At the r2SCAN + spin-orbit coupling level, Au2TiAl (space group Fm-3m) (r2SCAN structure) (remark: the lattice has imaginary phonons at 295 K in one or more functionals) shows a v_F (Fermi-surface average) of 5.80 ×10⁵ m/s.
At the HSE06 level, Y-doped polar orthorhombic (Pca2_1) Hf0.5Zr0.5O2 with Y on 6.25% of cation sites, compensating vacancies on 1.56% and uncompensated vacancies on 1.56% of the O sites (stress-free, one quasi-random Hf15Zr15Y2O62 cell) (remark: not checked against measurements) shows a mean static relative permittivity at constant strain of 22.9, an ε_∞ (mean) of 4.67, a clamped static relative permittivity along a (long axis) of 19.8, an ε_22^S (static) of 24.0 and an ε_33^S (static, polar axis c) of 25.0.
According to r2SCAN, a Zn atom (bonded to 3 O; to 4 O without the defect; 1.57 Å from the defect) at an O vacancy (charge 0; the missing O was bonded to 1 Ga and 3 Zn; nearest metals Zn at 1.3 Å, Zn at 1.6 Å, Zn at 1.8 Å, Ga at 2.3 Å and Zn at 3.3 Å) in amorphous ternary oxide containing gallium and zinc in a mole ratio of 1 to 5 (remark: such values missed their lab check; a learned potential made the glass) has a zinc-67 quadrupolar coupling C_Q of 10.5 MHz and a η_Q of 0.45.
At the r2SCAN-D4//ωB97X-D3(BJ) level, the gas-phase protolysis Pt(MeCp)(CH3)3 + HI → Pt(MeCp)(CH3)2I + CH4 (remark: the same calculation in ωB97M-V missed its lab check on activation energies) shows an enthalpy change at 298 K from the separated reactants to the singlet activated complex of step 1 of 2 of 64.5 kJ mol⁻¹.